First-principles data

Crystal, Space group, System, Method, Largest effective nonlinear optical coefficient d_eff under phase matching at 2090 nm [pm/V], Squared phase-matched non-linear coefficient over refractive index cubed at 2090 nm [pm²/V²], Powder d_eff (λ = 2090 nm) [pm/V], Largest second-harmonic d coefficient for all-parallel polarisations at a fundamental wavelength of 2090 nm [pm/V]
SnPSeS2, Pc, wavelength: 2090, "at 2090 nm, r²SCAN carried to HSE06's gap by Miller's rule", 10.86, 5.42, 27.39, 46.50